compound	case	functional	outward dipole moment of the cell at the transition state relative to the unreacted surface [e Å]	Hirshfeld net atomic charge of the reacting silicon in the activated complex [e]	Hirshfeld net atomic charge of the reacting chlorine in the activated complex [e]	Hirshfeld net atomic charge of the reacting boron in the activated complex [e]	Hirshfeld net atomic charge of the reacting hydrogen in the activated complex [e]	outward dipole of the supercell after the reaction and removal of any gaseous by-product, minus that of the pre-reaction surface [e Å]
Cl-covered Si(001)-2×1	reaction BH3(g) + Cl* → BH2* + HCl(g) (exchange with a surface group; the two bonds swap partners) at a surface Si atom, 2.36 nm² cell	r²SCAN+rVV10	0.07	0.07	-0.18	-0.03	0.02	0.06